Computed values

bare W(110) versus amorphous SiO2 with 4.1 OH per nm², initial uptake of HfCl4 after the inhibitor 2,2,6,6-tetramethyl-3,5-heptanedione (enol) (100 Pa; a full layer wherever it stays), precursor at 10 Pa; transition-state theory on rev-vdW-DF2//r2SCAN+rVV10 (no better than guessing on published processes) (remark: this method missed its lab check on sticking probabilities; first steps on ideal surfaces, not a film's selectivity; one patch of a glass that a learned potential made; the slab has a lower form; this approach missed its lab check on selectivity; uptake on SiO2 is rough; uptake on W(110) is rough); log10 of the uptake rate on W(110) over that on SiO2 (150 °C) -10.2; log10 of the uptake rate on W(110) over that on SiO2 (250 °C) -8.8